crystal  space group  system  method  remark  result  experiment
monoclinic KCN  Cc  -  HSE06+BSE  -  binding energy of the lowest Q = 0 exciton 3.136 eV; E_opt (first bright exciton) 4.110 eV; BSE refractive index at 589 nm 1.548  KCN (Fm-3m): refractive index 1.41 (single crystal, at 589 nm, 298 K)
hexagonal LiAgF2  P63/mmc  -  G0W0+BSE  -  binding energy of the lowest Q = 0 exciton 1.349 eV; E_opt (first bright exciton) 4.497 eV; BSE refractive index at 589 nm 1.743  -
β-oxalic acid (C2H2O4)  -  2 GPa  G0W0+BSE  -  binding energy of the lowest Q = 0 exciton 2.747 eV; E_opt (first bright exciton) 6.173 eV; BSE refractive index at 589 nm 1.625  -
KAg2YCl6  R-3  -  G0W0+BSE  -  binding energy of the lowest Q = 0 exciton 1.270 eV; E_opt (first bright exciton) 4.868 eV; BSE refractive index at 589 nm 1.742  -
orthorhombic SrHfSi2O7  Cmcm  -  HSE06+BSE  -  binding energy of the lowest Q = 0 exciton 1.425 eV; E_opt (first bright exciton) 4.930 eV; BSE refractive index at 589 nm 1.804  -
orthorhombic CuC4N3  Ima2  cell parameters taken from AgC4N3  HSE06+BSE  -  binding energy of the lowest Q = 0 exciton 1.542 eV; E_opt (first bright exciton) 3.208 eV; BSE refractive index at 589 nm 2.119  -
orthorhombic CaZnHgF6  Imm2  -  HSE06+BSE  -  binding energy of the lowest Q = 0 exciton 1.444 eV; BSE refractive index at 589 nm 1.671  -
monoclinic TlSbF4  C2  -  HSE06+BSE  -  binding energy of the lowest Q = 0 exciton 1.039 eV; E_opt (first bright exciton) 4.154 eV; BSE refractive index at 589 nm 1.970  -
rhombohedral Ag2PbGeCl6  R3  -  HSE06+BSE  -  binding energy of the lowest Q = 0 exciton 0.797 eV; BSE refractive index at 589 nm 2.185  -
rhombohedral NaAlS2  R-3m  -  HSE06+BSE  -  binding energy of the lowest Q = 0 exciton 0.432 eV; BSE refractive index at 589 nm 2.462  -
rhombohedral KHF2  R-3m  -  HSE06+BSE  -  binding energy of the lowest Q = 0 exciton 2.422 eV; E_opt (first bright exciton) 6.688 eV; BSE refractive index at 589 nm 1.357  KHF2 (I4/mcm): refractive index 1.354 (single crystal, at 589 nm, in the basal plane)
rhombohedral CdSiF6  R-3  under biaxial strain of +2% in the (10-10) plane  HSE06+BSE  -  binding energy of the lowest Q = 0 exciton 1.640 eV; E_opt (first bright exciton) 6.201 eV; BSE refractive index at 589 nm 1.457  -
trigonal RbTlHfF6  P312  -  HSE06+BSE  -  binding energy of the lowest Q = 0 exciton 1.764 eV; E_opt (first bright exciton) 4.542 eV; BSE refractive index at 589 nm 1.665  -
orthorhombic ordered Hf0.5Zr0.5O2  Cmmm  3 GPa  HSE06+BSE  -  binding energy of the lowest Q = 0 exciton 0.434 eV; BSE refractive index at 589 nm 2.210  -
BeO  Pm-3n  at 5 GPa  HSE06+BSE  -  binding energy of the lowest Q = 0 exciton 0.731 eV; E_opt (first bright exciton) 6.388 eV; BSE refractive index at 589 nm 1.661  BeO (bromellite, P63mc) at ambient pressure: refractive index 1.728 (single crystal, birefringent); BeO (wurtzite, P63mc) at ambient pressure: exciton binding energy 175 meV, or 0.175 eV
trigonal Na2BaS2  P-3m1  -  HSE06+BSE  -  binding energy of the lowest Q = 0 exciton 0.572 eV; E_opt (first bright exciton) 3.567 eV; BSE refractive index at 589 nm 2.299  -
Al6WO12  R-3  -  HSE06+BSE  -  binding energy of the lowest Q = 0 exciton 1.409 eV; E_opt (first bright exciton) 4.003 eV; BSE refractive index at 589 nm 2.123  -
CsLiSeO4  F-43m  -  HSE06+BSE  -  binding energy of the lowest Q = 0 exciton 2.536 eV; E_opt (first bright exciton) 5.217 eV; BSE refractive index at 589 nm 1.628  -
BiTaO4  Cm  -  HSE06+BSE  -  binding energy of the lowest Q = 0 exciton 0.409 eV; BSE refractive index at 589 nm 2.320  -
MgHgO2  C2/c  -  HSE06+BSE  -  binding energy of the lowest Q = 0 exciton 0.502 eV; BSE refractive index at 589 nm 2.398  -
KCaSb  P4/nmm  -  HSE06+BSE  -  binding energy of the lowest Q = 0 exciton 0.434 eV  -
rhombohedral SrTiF6  R-3m  -  HSE06+BSE  -  binding energy of the lowest Q = 0 exciton 3.014 eV; E_opt (first bright exciton) 4.501 eV; BSE refractive index at 589 nm 1.651  -
trigonal BaHfAs2O8  P-3  -  HSE06+BSE  -  binding energy of the lowest Q = 0 exciton 1.117 eV; E_opt (first bright exciton) 5.053 eV; BSE refractive index at 589 nm 1.859  -
antifluorite Rb2Te  -  -  HSE06+BSE  -  binding energy of the lowest Q = 0 exciton 0.562 eV; E_opt (first bright exciton) 2.295 eV  -
reidite-type HfSiO4  -  -  HSE06+BSE  -  binding energy of the lowest Q = 0 exciton 0.855 eV; E_opt (first bright exciton) 6.011 eV; BSE refractive index at 589 nm 2.032  -
tetragonal YNbO4  I41/amd  -  HSE06+BSE  -  binding energy of the lowest Q = 0 exciton 0.832 eV; E_opt (first bright exciton) 5.032 eV; BSE refractive index at 589 nm 2.053  -
tetragonal LaVO4  I41/amd  -  HSE06+BSE  doubtful  binding energy of the lowest Q = 0 exciton 1.319 eV; E_opt (first bright exciton) 3.654 eV; BSE refractive index at 589 nm 2.063  -
bronze-phase TiO2  -  +0.5% [001] uniaxial strain  HSE06+BSE  -  binding energy of the lowest Q = 0 exciton 0.532 eV; E_opt (first bright exciton) 4.033 eV; BSE refractive index at 589 nm 2.453  unstrained TiO2 (anatase, I41/amd): refractive index 2.52 (powder, pigment); unstrained TiO2 (rutile, P42/mnm): exciton binding energy 4 meV, or 0.004 eV (1.6 K, approximate, 1s exciton peak below main edge, wavelength-modulated optical absorption)
CaC2-type SrC2  -  under biaxial strain of +1.2% in the (110) plane  HSE06+BSE  -  binding energy of the lowest Q = 0 exciton 0.753 eV; BSE refractive index at 589 nm 1.990  -
BaHfP2O8  P-3m1  +0.75% biaxial strain in the (0001) plane  HSE06+BSE  -  binding energy of the lowest Q = 0 exciton 1.048 eV; BSE refractive index at 589 nm 1.791  -
hexagonal La2O3  -  [1-100], [0001] shear strain component = +1.8%  HSE06+BSE  doubtful  binding energy of the lowest Q = 0 exciton 0.491 eV; BSE refractive index at 589 nm 2.204  unstrained La2O3 (P-3m1): refractive index 1.89 (at 2000 nm)
CaNbNO2  P4mm  -  HSE06+BSE  -  binding energy of the lowest Q = 0 exciton 0.552 eV; E_opt (first bright exciton) 2.791 eV; BSE refractive index at 589 nm 2.272  -